Calculated properties

- O vacancy with added S near the amorphous SiO2/amorphous InGaZnO4 interface, d_int = 6.4 Å (in a-InGaZnO4, from interface #1): HSE06 (remark: one site in one model; not checked against measurements) binding energy of S relative to a free S atom (positive if bound), charge state +1 before and after binding 3.02 eV, binding energy of S relative to a free S atom (positive if bound), charge state 0 before and after binding 4.36 eV
- amorphous In2O3, In atom (bonded to 6 O; 2.50 Å from the defect) at interstitial H (charge +1; as a hydroxyl; nearest metals In at 2.4 Å, In at 2.4 Å, In at 2.5 Å, In at 2.7 Å and In at 3.5 Å): HSE06 on r2SCAN geometries (remark: such values missed their lab check, which had only other elements; a learned potential made the glass; the structure isn't a minimum in HSE06) ¹¹⁵In nuclear quadrupole coupling constant (C_Q) 96 MHz
- amorphous InGaZnO4 (cooled at 270 K/ps), O atom (of a hydroxyl; neighbours In at 2.15 Å (which has 5 O), In at 2.19 Å (6 O); H at 0.972 Å; 0.97 Å from the defect) at interstitial H (charge +1; as a hydroxyl; nearest metals Zn at 2.6 Å, In at 2.6 Å, In at 2.7 Å, Ga at 3.4 Å and Ga at 3.4 Å), 1 eV broadening, energy scale calibrated to ZnO's measured peak: r2SCAN with half a core hole (remark: such values missed their lab check; a learned potential made the glass) O K-edge XANES onset energy at σ = 0.25 Mb 533.48 eV, centroid energy of the O K-edge absorption spectrum between 528 and 548 eV 539.60 eV, O K-edge XANES peak energy (peak 1 of 2) 536.8 eV, O K-edge photoabsorption peak location (no. 2 of 2) 544.3 eV
- baddeleyite-type HfO2, W_{Hf}-Vac_{O}, on O bonded to 4 Hf at 2.20 Å on average, magnetization 1 μB per cell at charge +1 and 2 μB per cell at charge 0: HSE06 E(1+/0) - E_VBM 3.75 eV, E_CBM - E(1+/0) 1.97 eV
- alpha-quartz SiO2 (P3221, No. 154), Mg_{Si}-S_{O}, ground-state configuration in each charge state: r2SCAN (remark: not checked against measurements) E(0/1-) - E_VBM 2.95 eV, pressure coefficient of the energy separation from the VBM up to the (0/-1) level 82 meV/GPa, rate of change with pressure of EC − ET for the (0/-1) level 12 meV/GPa
- reaction CF* → C* + F* on Ru(0001) precovered with 3.9 CN per nm², slab cell with a surface area of 1.02 nm²: rev-vdW-DF2 C-F bond length in the transition state (breaking bond) 1.83 Å, TS imaginary mode frequency with a frozen slab (absolute value) 240 cm^-1, net atomic Bader charges summed over the adsorbate in the transition state -0.83 e, ZPE correction to the forward barrier -0.05 eV
- single Re atom on freestanding 1T-HfSe2 monolayer with two Se vacancies at nearest sites on opposite faces: HSE06+rVV10 on r2SCAN+rVV10 geometries (remark: not checked against measurements; the empty opening is metastable; leaving the opening costs more) trans-sheet penetration energy barrier measured from the as-landed position 1.33 eV
- gas-phase dissociation TaCl3(NMe2) → TaCl3 + NMe2: CCSD(T)//ωB97X-D3(BJ) (remark: not checked against measurements; a ground state's spin is unsure) ΔE_diss(0 K) 3.82 eV
- amorphous indium-zinc oxide (1:5 In:Zn), Zn atom (with a share of the trapped electrons; neighbours O at 1.96, 2.02 and 2.04 Å; nearest metal In at 2.55 Å; 2.52 Å from the defect) at an O vacancy holding one H (charge -1; as H on metal; the missing O was bonded to 4 Zn; nearest metals Zn at 1.9 Å, Zn at 1.9 Å, Zn at 2.0 Å, Zn at 2.5 Å and In at 3.0 Å): r2SCAN (remark: not checked against measurements; a learned potential made the glass; it may ionize in a larger cell; metals trap two of the electrons, and in HSE06 such forms are almost never as stable as charge +1; without the cell's charged background, about 0.2 eV higher per unit of positive charge; with the core hole its sign may differ) initial-state Zn 1s core-level shift (CLS) from the mean Zn binding energy in the defect-free film 0.84 eV, initial-state ΔBE(Zn 1s) vs. the same atom without the defect 0.83 eV
- 4H-SiC (P63mc, No. 186), Si_{C}-F_{i}, ground-state configuration in each charge state: HSE06 (remark: not checked against measurements) formation energy change ΔE_form at the VBM for defect charge -1 and a -1.5% hydrostatic change in cell volume 521 meV, formation energy change ΔE_form at the VBM for defect charge -1 and a +1.5% hydrostatic change in cell volume -509 meV, formation energy at -2% (001) biaxial strain relative to the unstrained crystal, charge state -1, Fermi level at the valence band maximum 1130 meV, formation energy at +2% (001) biaxial strain relative to the unstrained crystal, charge state -1, Fermi level at the valence band maximum -1264 meV, strain-induced shift in formation energy for the lowest-energy defect orientation, uniaxial stress along [100], -1% strain, q = -1, EF = E_VBM 154 meV, strain-induced shift in formation energy for the lowest-energy defect orientation, uniaxial stress along [100], +1% strain, q = -1, EF = E_VBM -277 meV
- exit-channel complex of the gas-phase Mo(CH3)F5 + Al(CH3)3 → Mo(CH3)2F4 + Al(CH3)2F ligand exchange, spin multiplicity 1: ωB97X-D3(BJ) separation of the aluminum and fluorine atoms between which the reaction forms a bond 1.81 Å, Mayer bond order of the Al–F bond formed in the reaction 0.55
- amorphous Si3N4 with 4.3 F and 4.3 NH per nm², surface N atom (bonded to H and Si, and to O of the adsorbate; 0.1 Å below the adsorbate-free surface's top heavy atom) beside reacted O2 (split into O (on N) and O (on Si)), coverage 0.86 per nm²: HSE06 ΔSCF on r2SCAN+rVV10 geometries (remark: its lab check passed, but had no case like this; one small patch, and a learned potential made the glass; the surface is metastable, as it has a lower form; other products may be lower) EB(N 1s) (adsorbate-free surface E_vac = 0, calibrated to one experimental line) 405.15 eV, ΔEB(N 1s) relative to the substrate line 2.24 eV
- amorphous gallium-zinc oxide (5:1 Ga:Zn), O atom (bonded to 3 Ga; 3.80 Å from the defect) at an O vacancy (charge 0; the missing O was bonded to 3 Ga; nearest metals Ga at 1.6 Å, Ga at 1.6 Å, Ga at 2.9 Å, Zn at 3.7 Å and Ga at 3.7 Å): r2SCAN (remark: such values missed their lab check; a learned potential made the glass) electric quadrupole coupling constant C_Q of the O-17 nucleus 5.83 MHz, EFG asymmetry parameter η 0.13
- Ti5Si3 (P63/mcm, No. 193), dissolved Mg, element-rich limits at μi = μi(pure element) or where a vacancy formation energy reaches zero, other compounds neglected: PBEsol on r2SCAN geometries (remark: not checked against measurements) activation energy for interstitial diffusion at equilibrium under Ti-rich conditions, referenced to the most stable site 2.23 eV, activation energy for interstitial diffusion at equilibrium under Si-rich conditions, referenced to the most stable site 3.57 eV
- amorphous In-Zn oxide (In:Zn = 1:2), O atom (bonded to 1 In and 3 Zn; 3.04 Å from the defect) at interstitial H (charge -1; as a hydroxyl; nearest metals Zn at 2.3 Å, Zn at 2.5 Å, In at 2.6 Å, In at 2.6 Å and In at 2.8 Å): r2SCAN (remark: not checked against measurements; a learned potential made the glass; it may ionize in a larger cell; metals trap two of the electrons, and in HSE06 such forms are almost never as stable as charge +1; includes a lasting rearrangement of the glass; without the cell's charged background, about 0.2 eV higher per unit of positive charge; with the core hole its sign may differ) initial-state O 1s core-level shift (CLS) from the mean O binding energy in the defect-free film 0.27 eV, initial-state ΔBE(O 1s) vs. the same atom without the defect 0.18 eV
- amorphous In-Ga-Zn oxide (In:Ga:Zn = 2:1:3), O atom (bonded to 1 In and 3 Zn; 3.04 Å from the defect) at interstitial H (charge +1; as a hydroxyl; nearest metals In at 2.7 Å, In at 2.8 Å, Zn at 2.8 Å, Zn at 2.8 Å and Ga at 3.1 Å): r2SCAN (remark: not checked against measurements; a learned potential made the glass; includes a lasting rearrangement of the glass; without the cell's charged background, about 0.2 eV higher per unit of positive charge; with the core hole its sign may differ) initial-state O 1s core-level shift (CLS) from the mean O binding energy in the defect-free film 0.21 eV, initial-state ΔBE(O 1s) vs. the same atom without the defect 0.06 eV